DFT results

compound; case; method; remark; result
Al–O bond rupture upon HF2⁻ attack on the Al-silicate model compound Al(OH)2(H2O)-OSi(OH)3 in aqueous media; 3 further explicit waters, etchant at 1 mol/L, a path on which the metal first binds the new group; DLPNO-CCSD(T)/CBS//B3LYP-D4 plus ωB97M-V/SMD solvation; "this method missed its lab check; includes the metal's uptake of water; the metal may hold too few waters; forms with a further bridge, which can be much lower, were left out"; "relative Gibbs energy of the pre-reactive complex (25 °C, separated reactants as zero) -1.9 kJ mol⁻¹; ΔG_TS1 referenced to the separate reactants (Al–F bond making and H transfer, T = 25 °C) 11.8 kJ mol⁻¹; Gibbs free energy at 25 °C of intermediate Int1 (after the metal binds a new ligand other than water, before bond cleavage) referenced to the infinitely separated reactants -46.5 kJ mol⁻¹; G_rel(TS2) at 25 °C (Al–F bond making, isolated reactants = 0) -21.8 kJ mol⁻¹; Gibbs free energy of the second intermediate (bond intact, new non-water ligand on the metal) relative to the separated reactants at 25 °C -89.0 kJ mol⁻¹; ΔG(separated reactants → TS3) at 25 °C with 3 H transfers in TS3 -19.2 kJ mol⁻¹"
aqueous cleavage of the Ti-N bond of Ti(NH2)3-NHTi(NH2)3 (a cluster model of a nitrogen-rich nitride of Ti) by H2O2 (keeping its O-O bond); 3 further explicit waters, etchant at 1 mol/L, a path on which the metal first binds the new group; PBE0-D3(BJ)/SMD//B3LYP-D4; "this method missed its lab check; includes the metal's uptake of water; the metal may hold too few waters; forms with a further bridge, which can be much lower, were left out"; "relative Gibbs energy of the pre-reactive complex (25 °C, separated reactants as zero) -332.0 kJ mol⁻¹; Gibbs free energy at 25 °C of intermediate Int1 (after the metal binds a new ligand other than water, before bond cleavage) referenced to the infinitely separated reactants -351.8 kJ mol⁻¹; relative Gibbs energy of TS2 (hydrogen transfer, 25 °C, separated reactants as zero) -355.5 kJ mol⁻¹; Gibbs free energy of the second intermediate (bond intact, new non-water ligand on the metal) relative to the separated reactants at 25 °C -384.3 kJ mol⁻¹; Gibbs free energy of TS3 (Ti-N bond cleavage) relative to the separated reactants at 25 °C -342.2 kJ mol⁻¹; product-complex free energy at 25 °C, referenced to the free reactants -448.9 kJ mol⁻¹"
aqueous cleavage of the Hf-O bond of Hf(OH)3-OY(OH)2(H2O) (a cluster model of doped or mixed HfO2) by HCl; 3 further explicit waters, etchant at 1 mol/L, its parts already together, a path on which the metal first binds the new group; r2SCAN-D4/SMD//B3LYP-D4; "this method missed its lab check; includes the metal's uptake of water; the metal may hold too few waters; forms with a further bridge, which can be much lower, were left out"; "relative Gibbs energy of the pre-reactive complex (25 °C, separated reactants as zero) -135.8 kJ mol⁻¹; free energy of the Hf–Cl bond-forming transition state TS1 relative to the isolated reactants at 25 °C -119.8 kJ mol⁻¹; relative Gibbs energy ΔG of the intermediate (bond uncleaved, incoming non-water group bound to the metal, 25 °C, separated reactants as zero) -146.4 kJ mol⁻¹; ΔG‡(TS2) with respect to the separated reactants for Hf–O bond scission at 25 °C -79.3 kJ mol⁻¹; product-complex free energy at 25 °C, referenced to the free reactants -92.3 kJ mol⁻¹"
H3PO4-mediated Si–N bond cleavage in the Si(NH2)2F-N(SiH3)2 cluster model of SiN_x in water; 3 further explicit waters, etchant at 1 mol/L, associative path; LC-ωPBE-D3(BJ)/SMD//B3LYP-D4; this method missed its lab check; "relative Gibbs energy of the pre-reactive complex (25 °C, separated reactants as zero) 5.8 kJ mol⁻¹; free energy of the Si–O bond-forming transition state TS1 relative to the isolated reactants at 25 °C 19.3 kJ mol⁻¹; G_rel of the 1st intermediate (adduct, T = 25 °C, referenced to separated reactants) -17.6 kJ mol⁻¹; Gibbs energy ΔG at 25 °C of transition state 2 (2 hydrogen transfers) referenced to infinitely separated reactants -7.0 kJ mol⁻¹; Gibbs free energy of the second intermediate (adduct) relative to the separated reactants at 25 °C -47.3 kJ mol⁻¹; Gibbs energy of the third activated complex (Si-O bond forming) minus the summed Gibbs energies of the individual reactants at 25 °C -41.6 kJ mol⁻¹"
aqueous cleavage of the Si-O bond of Si(OH)2-O in the ring Si(OH)2O(Si(OH)2O)2 (a cluster model of strained SiO2) by water (helped by H3PO4); 3 further explicit waters, etchant at 1 mol/L, associative path; r2SCAN-D4/SMD//B3LYP-D4; this method missed its lab check; "relative Gibbs energy of the pre-reactive complex (25 °C, separated reactants as zero) -0.3 kJ mol⁻¹; free energy of the Si–O bond-forming transition state TS1 relative to the isolated reactants at 25 °C 30.4 kJ mol⁻¹; ΔG(INT) vs. separated reactants (adduct, 25 °C) 28.4 kJ mol⁻¹; Gibbs free energy of TS2 (Si–O bond cleavage with 3 H transfers) relative to the separated reactants at 25 °C 55.4 kJ mol⁻¹; product-complex free energy at 25 °C, referenced to the free reactants 12.0 kJ mol⁻¹"
the aqueous cleavage of the Al-O bond of AlF2(H2O)-OAl(OH)2(H2O) (a cluster model of Al2O3) by OH⁻; 3 further explicit waters, etchant at 1 mol/L, hydrolysis; ωB97M-V/C-PCM//B3LYP-D4; "this method missed its lab check; includes the metal's uptake of water; the metal may hold too few waters; forms with a further bridge, which can be much lower, were left out"; "relative Gibbs energy of the pre-reactive complex (25 °C, separated reactants as zero) -79.1 kJ mol⁻¹; Gibbs free energy of activation for Al–O bond cleavage at 25 °C relative to the separated reactants -69.8 kJ mol⁻¹; product-complex free energy at 25 °C, referenced to the free reactants -82.1 kJ mol⁻¹"
attack of HF2⁻ on Si(OH)3-C(SiH3)3 (a cluster representing SiC or SiCO) with Si–C cleavage in water; 3 further explicit waters, etchant at 1 mol/L, associative path; r2SCAN-D4/SMD//B3LYP-D4; this method missed its lab check; "relative Gibbs energy of the pre-reactive complex (25 °C, separated reactants as zero) -3.6 kJ mol⁻¹; free energy of the Si–F bond-forming transition state TS1 relative to the isolated reactants at 25 °C 53.7 kJ mol⁻¹; G_rel of the 1st intermediate (adduct, T = 25 °C, referenced to separated reactants) 27.1 kJ mol⁻¹; Gibbs energy of the second transition state relative to the separated reactants (Si-C breaks, 25 °C) 69.9 kJ/mol; Gibbs free energy change at 25 °C from the separated reactants to the second intermediate, with the bond broken and a new group bonded to the central atom 37.1 kJ mol⁻¹; product-complex free energy at 25 °C, referenced to the free reactants -87.8 kJ mol⁻¹"
the aqueous cleavage of the Si-N bond of Si(NHSiH3)3-NH2 (a cluster model of silicon nitride) by water (helped by acetic acid); 3 further explicit waters, etchant at 1 mol/L, associative path; LC-ωPBE-D3(BJ)/SMD//B3LYP-D4; this method missed its lab check; "relative Gibbs energy of the pre-reactive complex (25 °C, separated reactants as zero) -10.9 kJ mol⁻¹; free energy of the Si–O bond-forming transition state TS1 relative to the isolated reactants at 25 °C 34.3 kJ mol⁻¹; G_rel of the 1st intermediate (adduct, T = 25 °C, referenced to separated reactants) 14.2 kJ mol⁻¹; Gibbs free energy of the second intermediate (adduct) relative to the separated reactants at 25 °C 14.4 kJ mol⁻¹; product-complex free energy at 25 °C, referenced to the free reactants -60.1 kJ mol⁻¹"
reaction of HF with In(OH)F(H2O)–NHIn(OH)2(H2O) (model compound for InN) that cleaves the In–N linkage in aqueous solution; 3 further explicit waters, etchant at 1 mol/L, a path on which the metal first binds the new group; ωB97M-V/C-PCM//B3LYP-D4; "this method missed its lab check; includes the metal's uptake of water; the metal may hold too few waters; forms with a further bridge, which can be much lower, were left out"; "relative Gibbs energy of the pre-reactive complex (25 °C, separated reactants as zero) -73.9 kJ mol⁻¹; Gibbs free energy of the first transition state (In-F bond formation and In-O bond cleavage) relative to the separated reactants at 25 °C -41.9 kJ mol⁻¹; relative Gibbs energy ΔG of the intermediate (bond uncleaved, incoming non-water group bound to the metal, 25 °C, separated reactants as zero) -84.3 kJ mol⁻¹; G(TS2) − G(separated reactants) for In–N bond breaking with H transfer at 25 °C -28.4 kJ mol⁻¹; product-complex free energy at 25 °C, referenced to the free reactants -89.7 kJ mol⁻¹"
Si–O bond-breaking step in the wet etching of SiO2 (modeled by the Si(OH)F2-OSiH3 cluster) by CH3COOH(aq); 3 further explicit waters, etchant at 1 mol/L, associative path; PBE0-D3(BJ)/SMD//B3LYP-D4; this method missed its lab check; "relative Gibbs energy of the pre-reactive complex (25 °C, separated reactants as zero) 12.3 kJ mol⁻¹; ΔG(INT) vs. separated reactants (adduct, 25 °C) 41.3 kJ mol⁻¹; Gibbs free energy of TS2 (Si–O bond cleavage with 2 H transfers) relative to the separated reactants at 25 °C 78.1 kJ mol⁻¹; product-complex free energy at 25 °C, referenced to the free reactants 49.5 kJ mol⁻¹"
reaction of HF with SiH(OH)2–GeH3 (model compound for SiGe) that cleaves the Si–Ge linkage in aqueous solution; 3 further explicit waters, etchant at 1 mol/L, associative path; LC-ωPBE-D3(BJ)/SMD//B3LYP-D4; this method missed its lab check; "relative Gibbs energy of the pre-reactive complex (25 °C, separated reactants as zero) 19.3 kJ mol⁻¹; free energy of TS1 with respect to the isolated reactants at 25 °C (Si–F formation with 2 H transfers) 52.8 kJ mol⁻¹; G_rel of the 1st intermediate (adduct, T = 25 °C, referenced to separated reactants) 50.1 kJ mol⁻¹; ΔG‡(TS2) with respect to the separated reactants for Si–Ge bond scission at 25 °C 74.0 kJ mol⁻¹; Gibbs free energy change at 25 °C from the separated reactants to the second intermediate, with the bond broken and a new group bonded to the central atom 51.0 kJ mol⁻¹; product-complex free energy at 25 °C, referenced to the free reactants -95.4 kJ mol⁻¹"
aqueous cleavage of the Hf-O bond of Hf(OH)3-OY(OH)2(H2O) (a cluster model of doped or mixed HfO2) by acid hydrolysis with H3O⁺; 3 further explicit waters, etchant at 1 mol/L, hydrolysis; ωB97M-V/C-PCM//B3LYP-D4; "this method missed its lab check; includes the metal's uptake of water; the metal may hold too few waters; forms with a further bridge, which can be much lower, were left out"; "relative Gibbs energy of the pre-reactive complex (25 °C, separated reactants as zero) -186.2 kJ mol⁻¹; Gibbs energy of the transition state relative to the separated reactants (Hf-O breaks and H transfer, 25 °C) -151.5 kJ/mol"
breaking of the silicon-silicon bond in Si(SiH3)F2-SiH3 (a molecular model of silicon) by the HF2⁻ ion in water; 3 further explicit waters, etchant at 1 mol/L, associative path; PBE0-D3(BJ)/SMD//B3LYP-D4; this method missed its lab check; "relative Gibbs energy of the pre-reactive complex (25 °C, separated reactants as zero) 28.5 kJ mol⁻¹; G_rel of the 1st intermediate (adduct, T = 25 °C, referenced to separated reactants) 4.1 kJ mol⁻¹; relative Gibbs energy of TS2 (Si-F formation and H transfer, 25 °C, separated reactants = 0) 42.2 kJ mol⁻¹; Gibbs free energy of the second intermediate (adduct) relative to the separated reactants at 25 °C 32.7 kJ mol⁻¹; Gibbs energy of the third transition state relative to the separated reactants (Si-Si breaks, 25 °C) 68.1 kJ/mol; G(Int3) − G(separated reactants) at 25 °C (Int3: bond cleaved, new group on the centre) 35.1 kJ mol⁻¹"
HF2⁻-induced splitting of the Si–N bond of the water-solvated silicon nitride cluster Si(NHSiH3)(NH2)2-NHSiH3; 3 further explicit waters, etchant at 1 mol/L, associative path; ωB97M-V/SMD//B3LYP-D4; this method missed its lab check; "relative Gibbs energy of the pre-reactive complex (25 °C, separated reactants as zero) 23.1 kJ mol⁻¹; free energy of the Si–F bond-forming transition state TS1 relative to the isolated reactants at 25 °C 30.2 kJ mol⁻¹; G_rel of the 1st intermediate (adduct, T = 25 °C, referenced to separated reactants) -25.5 kJ mol⁻¹; Gibbs energy ΔG at 25 °C of transition state 2 (2 hydrogen transfers) referenced to infinitely separated reactants 40.2 kJ mol⁻¹; Gibbs free energy of the second intermediate (adduct) relative to the separated reactants at 25 °C 36.3 kJ mol⁻¹; relative free energy ΔG of the adduct INT3 at 25 °C with the separated reactants as reference 43.1 kJ mol⁻¹"
HF2⁻-mediated Si–O bond scission in the SiO2 model cluster Si(OH)3-OSi(OH)3 in water; 4 further explicit waters, etchant at 1 mol/L, associative path; PBE0-D3(BJ)/SMD//B3LYP-D4; this method missed its lab check; "relative Gibbs energy of the pre-reactive complex (25 °C, separated reactants as zero) -16.1 kJ mol⁻¹; free energy of the Si–F bond-forming transition state TS1 relative to the isolated reactants at 25 °C 32.9 kJ mol⁻¹; ΔG(INT) vs. separated reactants (adduct, 25 °C) 12.6 kJ mol⁻¹; G(TS2) − G(separated reactants) for Si–O bond breaking with H transfer at 25 °C 27.3 kJ mol⁻¹; product-complex free energy at 25 °C, referenced to the free reactants -16.0 kJ mol⁻¹"
ring opening of Si(OH)2O(SiH2O) (a cluster model for strained SiO2) by HF in water at the Si–O bond of Si(OH)2-O; 3 further explicit waters, etchant at 1 mol/L, associative path; DLPNO-CCSD(T)/CBS//B3LYP-D4 plus ωB97M-V/SMD solvation; this method missed its lab check; "relative Gibbs energy of the pre-reactive complex (25 °C, separated reactants as zero) 19.8 kJ mol⁻¹; free energy of the Si–F bond-forming transition state TS1 relative to the isolated reactants at 25 °C 36.7 kJ mol⁻¹; ΔG(INT) vs. separated reactants (adduct, 25 °C) -13.3 kJ mol⁻¹; product-complex free energy at 25 °C, referenced to the free reactants -107.1 kJ mol⁻¹"
Si–O bond rupture on acid hydrolysis of Si(OH)F2-OH with H3O⁺ in aqueous medium; 3 further explicit waters, etchant at 1 mol/L, associative path; r2SCAN-D4/SMD//B3LYP-D4; "this method missed its lab check; probably too high, as the hydronium must stay beside the bond"; "relative Gibbs energy of the pre-reactive complex (25 °C, separated reactants as zero) 22.9 kJ mol⁻¹; free energy of the Si–O bond-forming transition state TS1 relative to the isolated reactants at 25 °C 56.1 kJ mol⁻¹; G_rel of the 1st intermediate (adduct, T = 25 °C, referenced to separated reactants) 45.5 kJ mol⁻¹; Gibbs free energy of the second intermediate (adduct) relative to the separated reactants at 25 °C 48.5 kJ mol⁻¹; relative free energy ΔG of the adduct INT3 at 25 °C with the separated reactants as reference 46.6 kJ mol⁻¹; TS4 Gibbs energy ΔG referenced to the separate reactants at 25 °C (Si–O bond rupture) 56.6 kJ mol⁻¹"
Si–O scission by OH⁻(aq) at the Si(OH)2-O linkage of the ring cluster Si(OH)2O(SiH2O) representing strained SiO2; 3 further explicit waters, etchant at 1 mol/L, associative path; ωB97M-V/C-PCM//B3LYP-D4; this method missed its lab check; "relative Gibbs energy of the pre-reactive complex (25 °C, separated reactants as zero) -34.2 kJ mol⁻¹; G_rel of the 1st intermediate (adduct, T = 25 °C, referenced to separated reactants) 7.8 kJ mol⁻¹; relative Gibbs energy of TS2 (hydrogen transfer, 25 °C, separated reactants as zero) 11.2 kJ mol⁻¹; Gibbs free energy of the second intermediate (adduct) relative to the separated reactants at 25 °C 5.8 kJ mol⁻¹; relative free energy ΔG of the adduct INT3 at 25 °C with the separated reactants as reference -58.5 kJ mol⁻¹; TS4 Gibbs energy ΔG referenced to the separate reactants at 25 °C (Si–O bond rupture) -56.4 kJ mol⁻¹"
oxidation of the germanium–hydrogen bond of GeH3-H with H2O2 in aqueous medium; 3 further explicit waters, etchant at 1 mol/L, one-step oxidation; ωB97M-V/SMD//B3LYP-D4; this method missed its lab check; "relative Gibbs energy of the pre-reactive complex (25 °C, separated reactants as zero) 26.9 kJ mol⁻¹; product-complex free energy at 25 °C, referenced to the free reactants -341.5 kJ mol⁻¹"
Ga–O bond cleavage in Ga(OH)F(H2O)-OGa(OH)2(H2O) (a cluster model of Ga2O3) by HF together with H3O⁺ in aqueous solution; 3 further explicit waters, etchant at 1 mol/L, its parts already together, a path on which the metal first binds the new group; r2SCAN-D4/SMD//B3LYP-D4; "this method missed its lab check; includes the metal's uptake of water; the metal may hold too few waters; forms with a further bridge, which can be much lower, were left out"; "relative Gibbs energy of the pre-reactive complex (25 °C, separated reactants as zero) -45.9 kJ mol⁻¹; free energy of the Ga–F bond-forming transition state TS1 relative to the isolated reactants at 25 °C -29.4 kJ mol⁻¹; relative Gibbs energy ΔG of the intermediate (bond uncleaved, incoming non-water group bound to the metal, 25 °C, separated reactants as zero) -74.5 kJ mol⁻¹; G(TS2) − G(separated reactants) for Ga–O bond breaking with H transfer at 25 °C -37.2 kJ mol⁻¹; product-complex free energy at 25 °C, referenced to the free reactants -47.8 kJ mol⁻¹"
HF2⁻-mediated Si–Sn bond scission in the SiGeSn model cluster SiH3-SnH3 in water; 3 further explicit waters, etchant at 1 mol/L, associative path; DLPNO-CCSD(T)/CBS//B3LYP-D4 plus ωB97M-V/SMD solvation; this method missed its lab check; "relative Gibbs energy of the pre-reactive complex (25 °C, separated reactants as zero) 31.3 kJ mol⁻¹; free energy of the Si–F bond-forming transition state TS1 relative to the isolated reactants at 25 °C 65.2 kJ mol⁻¹; G_rel of the 1st intermediate (adduct, T = 25 °C, referenced to separated reactants) 42.9 kJ mol⁻¹; Gibbs free energy change at 25 °C from the separated reactants to the second intermediate, with the bond broken and a new group bonded to the central atom 41.8 kJ mol⁻¹; G(Int3) − G(separated reactants) at 25 °C (Int3: bond cleaved, new group on the centre) 41.3 kJ mol⁻¹; Gibbs free energy of the fourth transition state (H transfer) relative to the separated reactants at 25 °C 53.0 kJ mol⁻¹"
HF-induced Ge-H cleavage in Ge(GeH3)3-H (Ge cluster model, aqueous); 3 further explicit waters, etchant at 1 mol/L, direct path with no adduct; ωB97M-V/C-PCM//B3LYP-D4; this method missed its lab check; "relative Gibbs energy of the pre-reactive complex (25 °C, separated reactants as zero) 44.3 kJ mol⁻¹; ΔG(separated reactants → TS) at 25 °C for Ge–H rupture accompanied by Ge–F formation and H transfer 172.9 kJ mol⁻¹; product-complex free energy at 25 °C, referenced to the free reactants 41.2 kJ mol⁻¹"
aqueous Ge–O bond hydrolysis in the SiGe oxide cluster model Ge(OH)3-OSiH3; 3 further explicit waters, in pure water, associative path; LC-ωPBE-D3(BJ)/SMD//B3LYP-D4; this method missed its lab check; "relative Gibbs energy of the pre-reactive complex (25 °C, separated reactants as zero) 16.8 kJ mol⁻¹; free energy of the Ge–O bond-forming transition state TS1 relative to the isolated reactants at 25 °C 31.5 kJ mol⁻¹; G_rel of the 1st intermediate (adduct, T = 25 °C, referenced to separated reactants) 31.2 kJ mol⁻¹; Gibbs free energy of the second intermediate (adduct) relative to the separated reactants at 25 °C 54.0 kJ mol⁻¹; relative free energy ΔG of the adduct INT3 at 25 °C with the separated reactants as reference 48.8 kJ mol⁻¹; product-complex free energy at 25 °C, referenced to the free reactants 25.9 kJ mol⁻¹"
aqueous Si(CH3)2(NH2)-NHSiH3 + F⁻ reaction (Si–N cleavage, SiCN cluster model); 3 further explicit waters, etchant at 1 mol/L, associative path; LC-ωPBE-D3(BJ)/SMD//B3LYP-D4; this method missed its lab check; "relative Gibbs energy of the pre-reactive complex (25 °C, separated reactants as zero) 24.5 kJ mol⁻¹; free energy of the Si–F bond-forming transition state TS1 relative to the isolated reactants at 25 °C 95.5 kJ mol⁻¹; ΔG(INT) vs. separated reactants (adduct, 25 °C) 89.2 kJ mol⁻¹; G(TS2) − G(separated reactants) for Si–N bond breaking with H transfer at 25 °C 102.1 kJ mol⁻¹; product-complex free energy at 25 °C, referenced to the free reactants 61.8 kJ mol⁻¹"